Simulation summary

| Crystal | Space group | Case | Theory | WF [eV] |
|---|---|---|---|---|
| SrNiGeN | P4/nmm | (100) face, 5.6 Å thick | GGA-PBEsol | 3.36 |
| MgSc2B6 | P6/mmm | (10-10) face, 4.7 Å thick | r²SCAN | 4.21 |
| Bi3SbTe2 | C2/c | (010) surface, 13.9 Å film | HSE | 3.71 |
| ScAuAg | P4/mmm | (110) face, 7.4 Å thick | r²SCAN | 4.11 |
| TaMo4Se10 | P1 | ultrathin sheet, 2-layer-thick film | rev-vdW-DF2 | 5.56 |
| HfCoAl | P-62m | (10-10) face, 17.7 Å thick | GGA-PBEsol | 4.05 |
| TaCo4Al5 | P4/mmm | (101) face, 8.3 Å thick | r²SCAN-L | 4.01 |
| NbRh5 | - | slab cut parallel to the (100) plane, roughly 8 Å in thickness, outermost Nb sites occupied by Mo | HSE | 4.91 |
| Hf2NbGa | - | slab cut parallel to the (110) plane, roughly 7 Å in thickness, outermost Ga sites occupied by In | LDA | 4.76 |
| Nb2CSb | R-3m | (11-20) face, 6.5 Å thick | HSE | 4.05 |
| BaCo2Ga5 | Immm | (100) face, 10.1 Å thick | GGA-PBEsol | 3.96 |
| RhPdAs | - | slab cut parallel to the (100) plane, slab thickness of about 8 Å, indexed in the ordered cell, Rh atoms nearest the surface replaced with Cu | r²SCAN | 4.93 |